Simulation summary

A slab model of the (001) surface of TiSe2 (~8 Å thick) was studied in sX-LDA, where its E_vac − E_CBM equals 5.6 eV.
The point defect Sb_Ti in TiGe3O8 (No. 47) (site fraction 1/4) was studied in DD-PBE0, where its calculated max. energy gap near EF equals 2.084 eV, its calculated E_gap (HOMO-LUMO) equals 1.612 eV, its total spin moment ms of the cell equals 1 Bohr magnetons and its maximum local spin moment equals 0.428 Bohr magnetons.
Within PET-MAD-S 1.6 (machine-learned potential), Pb3CdS4 (No. 44) is found to have a mean atomic volume of 26 Å3/atom.
Within r2SCAN+SOC, the OsSbTe(110) surface (No. 14) (slab thickness = 8.9 Å) (remark: doubtful: it includes the strain energy of another functional's geometry) is found to have a surface energy per unit area of 1.5 J/m2.
Ru2Ni (No. 63) was studied in mBEEF (remark: doubtful: it includes the strain energy of another functional's geometry), where its formation energy equals 0.1 eV atom⁻¹.
The point defect Sn_Al (site 4 of 4) in Ga4Al4AsSb7 (No. 8) (site fraction 1/12) was studied in HSE06 (remark: doubtful: it includes the strain energy of another functional's geometry), where its substitution energy E_sub equals 1.5 eV.
the Ti2TaGe6(001) surface (No. 21) (slab thickness = 20.2 Å) was studied in HISS, where its mean density of states in a window of roughly ±0.2 eV centred on EF equals 0.373 states/eV per atom.
Within HISS, a slab model of the (11-20) surface of TiAuAl (thickness ≈ 11 Å, In substituted for the outermost Al) is found to have a calculated bandgap energy of 0.0 eV.